formula	system	method	remark	result
amorphous In-Zn-O with In:Zn = 2:1	In atom (with a share of the trapped electrons; neighbours O at 2.13, 2.15 and 2.24 Å; nearest metal Zn at 3.20 Å; 1.56 Å from the defect) at an O vacancy (charge 0; the missing O was bonded to 3 In; nearest metals In at 1.6 Å, In at 2.0 Å, In at 2.4 Å, Zn at 3.1 Å and In at 3.5 Å)	HSE06 ΔSCF on r2SCAN geometries	not checked against measurements; a learned potential made the glass	core-electron binding energy shift ΔCEBE of In 3d from the In mean in the defect-free film -0.27 eV
amorphous In-Ga-O with In:Ga = 2:1	In atom (with a share of the trapped electrons; neighbours O at 2.22, 2.26, 2.28 and 2.49 Å; nearest metal Ga at 2.80 Å; 2.67 Å from the defect) at interstitial H (charge -1; as a hydroxyl; nearest metals Ga at 2.5 Å, In at 2.7 Å, In at 2.8 Å, In at 3.0 Å and In at 3.1 Å)	HSE06 ΔSCF on r2SCAN geometries	not checked against measurements; a learned potential made the glass; it may ionize in a larger cell; metals trap two of the electrons, and in HSE06 such forms are almost never as stable as charge +1; includes a lasting rearrangement of the glass; without the cell's charged background, about 0.2 eV higher per unit of positive charge	core-electron binding energy shift ΔCEBE of In 3d from the In mean in the defect-free film -0.13 eV
amorphous oxide with a metal composition of In:Ga:Zn = 2:3:1	In atom (neighbours O at 2.06, 2.07, 2.09 and 2.09 Å; H at 1.86 Å; nearest metal Ga at 3.21 Å; 1.86 Å from the defect) at interstitial H (charge -1; as H on metal; nearest metals In at 1.9 Å, In at 2.0 Å, Ga at 2.7 Å, In at 3.1 Å and Zn at 3.2 Å)	r2SCAN ΔSCF	not checked against measurements; a learned potential made the glass; usually not the lowest form at this charge; includes a lasting rearrangement of the glass; without the cell's charged background, about 0.2 eV higher per unit of positive charge	core-electron binding energy shift ΔCEBE of In 3d from the In mean in the defect-free film -0.41 eV
amorphous HfO2 on an amorphous InGa3Zn2O8 substrate	In atom (bonded to 4 O at 2.02 to 2.15 Å; 2.9 Å from the defect's centre; 2.5 Å into the amorphous InGa3Zn2O8 from the interface) at an O vacancy with added N (charge +4; spin moment 1 μB; at the interface) in a stack	HSE06 ΔSCF	atoms' shifts narrowly missed their lab check; one small model of the interface; the mean of any spin-split line; includes a wider rearrangement of the stack; atoms move off their sites	In 3d core-level shift relative to the same atom in the defect-free structure 0.72 eV
amorphous InGaZnO4 of low density (4.75 g/cm³)	metal with a share of the trapped electrons at an O vacancy (charge 0)	HSE06 ΔSCF on r2SCAN geometries	not checked against measurements; a learned potential made the glass; some sites aren't minima in HSE06; some sites include a lasting rearrangement of the glass	highest In 3d core-level shift among 34 In sites, relative to the mean In 3d binding energy of the defect-free film 0.29 eV; 1σ of the In 3d CLS (N = 34 sites with In as that atom) 0.36 eV; mean In 3d core-level binding-energy shift over the 16 sites bonded to 3 O (relative to the In mean in the defect-free film) -0.19 eV; mean In 3d core-level binding-energy shift over the 16 sites bonded to 4 O (relative to the In mean in the defect-free film) -0.38 eV
amorphous HfO2 on an amorphous InGaZn4O7 substrate	In atom (bonded to 1 H at 1.80 Å and 4 O at 2.11 to 2.17 Å; bonded to the added H; 1.8 Å into the amorphous InGaZn4O7 from the interface) at an O vacancy with added 2 H (charge +2; 1.4 Å into the amorphous InGaZn4O7 from the interface) in a stack	r2SCAN ΔSCF on HSE06 geometries	atoms' shifts narrowly missed their lab check; one small model of the interface; includes a wider rearrangement of the stack; atoms move off their sites	In 3d binding energy shift relative to the average inside the defect-free amorphous InGaZn4O7 -0.23 eV
monoclinic HfO2	substitutional Al on the Hf site next to substitutional In on the Hf site, charge -2, atom: In with 7 O at 2.11 to 2.54 Å, part of the defect	PBEsol ΔSCF on r2SCAN geometries	such values missed their lab check, which had only other elements	In 3d core-level binding energy shift relative to substitutional In on the Hf site in charge state -1 -0.04 eV
amorphous oxide with a metal composition of In:Ga:Zn = 3:1:2	In atom (neighbours O at 2.05, 2.16, 2.23 and 2.23 Å; H at 1.87 Å; nearest metal Zn at 3.13 Å; 1.87 Å from the defect) at an O vacancy with one H 3.6 Å away (charge -1; as H on metal; the missing O was bonded to 3 In and 1 Ga; the metals nearest to the vacant site are Zn at 1.5 Å, Ga at 1.6 Å, In at 2.5 Å, Zn at 2.8 Å and Zn at 3.5 Å)	LAK ΔSCF on r2SCAN geometries	not checked against measurements; a learned potential made the glass; it may ionize in a larger cell; metals trap two of the electrons, and in HSE06 such forms are almost never as stable as charge +1; without the cell's charged background, about 0.2 eV higher per unit of positive charge	core-electron binding energy shift ΔCEBE of In 3d from the In mean in the defect-free film -0.07 eV
amorphous Al2O3 on an amorphous InGaZnO4 substrate	In atom (bonded to 6 O at 2.08 to 2.41 Å; 2.8 Å from the defect's centre; 0.7 Å into the amorphous InGaZnO4 from the interface) at an O vacancy with added N (charge +5; 1.9 Å into the amorphous InGaZnO4 from the interface) in a stack	r2SCAN ΔSCF on HSE06 geometries	atoms' shifts narrowly missed their lab check; one small model of the interface; includes a wider rearrangement of the stack; an unsure alignment; atoms move off their sites; the passivant doesn't stay bonded at the defect	In 3d core-level shift relative to the same atom in the defect-free structure 1.18 eV
amorphous In-Ga-Zn oxide (In:Ga:Zn = 3:1:1)	In atom (neighbours O at 2.10, 2.11, 2.12, 2.22 and 2.26 Å; nearest metal Zn at 3.04 Å), defect-free, quenched sample 7	r2SCAN ΔSCF	not checked against measurements; a learned potential made the glass	core-electron binding energy shift ΔCEBE of In 3d from the In mean in the defect-free film 0.38 eV
a-SiO2/a-InGaZnO4 stack (model 2)	In atom (bonded to 4 O at 2.05 to 2.14 Å and 1 Cl at 2.55 Å; bonded to the added Cl; 1.4 Å into the amorphous InGaZnO4 from the interface) at an O vacancy with added Cl (charge +1; 0.4 Å into the amorphous SiO2 from the interface) in a stack	r2SCAN ΔSCF on HSE06 geometries	atoms' shifts narrowly missed their lab check; one small model of the interface; includes a wider rearrangement of the stack	In 3d core-level shift relative to the same atom in the defect-free structure 0.60 eV
amorphous oxide with a metal composition of In:Ga:Zn = 2:1:3	In atom (with a share of the trapped electrons; neighbours O at 2.12, 2.28, 2.34, 2.38 and 2.43 Å; nearest metal Zn at 2.77 Å; 2.74 Å from the defect) at interstitial H (charge -1; as a hydroxyl; nearest metals Zn at 2.5 Å, In at 2.5 Å, Zn at 2.5 Å, Zn at 2.6 Å and In at 2.7 Å)	HSE06 ΔSCF on r2SCAN geometries	not checked against measurements; a learned potential made the glass; it may ionize in a larger cell; metals trap two of the electrons, and in HSE06 such forms are almost never as stable as charge +1; without the cell's charged background, about 0.2 eV higher per unit of positive charge	core-electron binding energy shift ΔCEBE of In 3d from the In mean in the defect-free film -0.99 eV
amorphous oxide with a metal composition of In:Ga:Zn = 10:1:1	In atom (neighbours O at 2.19, 2.23, 2.23, 2.29 and 2.42 Å; H at 1.78 Å; nearest metal Zn at 2.94 Å; 1.78 Å from the defect) at an O vacancy holding one H (charge -1; as H on metal; the missing O was bonded to 4 In; nearest metals In at 1.7 Å, In at 1.9 Å, In at 2.6 Å, In at 2.6 Å and In at 4.0 Å)	r2SCAN ΔSCF	not checked against measurements; a learned potential made the glass; it may ionize in a larger cell; metals trap two of the electrons, and in HSE06 such forms are almost never as stable as charge +1; without the cell's charged background, about 0.2 eV higher per unit of positive charge	core-electron binding energy shift ΔCEBE of In 3d from the In mean in the defect-free film -0.01 eV
amorphous oxide with a metal composition of In:Ga:Zn = 3:2:1	In atom (with a share of the trapped electrons; neighbours O at 2.19, 2.20, 2.25, 2.33 and 2.50 Å; nearest metal In at 2.95 Å; 2.49 Å from the defect) at an O vacancy holding one H (charge -1; as H on metal; the missing O was bonded to 1 In, 1 Ga and 1 Zn; nearest metals In at 1.9 Å, Ga at 2.0 Å, Zn at 2.4 Å, In at 2.5 Å and Ga at 3.0 Å)	r2SCAN ΔSCF	not checked against measurements; a learned potential made the glass; it may ionize in a larger cell; metals trap two of the electrons, and in HSE06 such forms are almost never as stable as charge +1; includes a lasting rearrangement of the glass; without the cell's charged background, about 0.2 eV higher per unit of positive charge	core-electron binding energy shift ΔCEBE of In 3d from the In mean in the defect-free film -0.23 eV
amorphous oxide with a metal composition of In:Ga:Zn = 4:1:1	In atom (with a share of the trapped electrons; neighbours O at 2.10, 2.17, 2.24 and 2.29 Å; nearest metal In at 2.92 Å; 1.67 Å from the defect) at an O vacancy with one H 4.1 Å away (charge -1; as H on metal; the missing O was bonded to 3 In and 1 Ga; the metals nearest to the vacant site are In at 1.6 Å, In at 1.7 Å, In at 2.5 Å, In at 3.3 Å and In at 3.4 Å)	HSE06 ΔSCF on r2SCAN geometries	not checked against measurements; a learned potential made the glass; it may ionize in a larger cell; metals trap two of the electrons, and in HSE06 such forms are almost never as stable as charge +1; without the cell's charged background, about 0.2 eV higher per unit of positive charge	core-electron binding energy shift ΔCEBE of In 3d from the In mean in the defect-free film -0.63 eV
amorphous In-Zn-O with In:Zn = 5:1	In atom (neighbours O at 2.11, 2.19, 2.24, 2.39 and 2.45 Å; H at 1.77 Å; nearest metal In at 3.30 Å; 1.77 Å from the defect) at an O vacancy holding two H (charge 0; as two H on metals; the missing O was bonded to 2 In and 1 Zn; nearest metals Zn at 1.9 Å, In at 2.2 Å, In at 2.4 Å, Zn at 3.2 Å and In at 3.4 Å)	HSE06 ΔSCF on r2SCAN geometries	not checked against measurements; a learned potential made the glass; the structure isn't a minimum in HSE06	core-electron binding energy shift ΔCEBE of In 3d from the In mean in the defect-free film -0.07 eV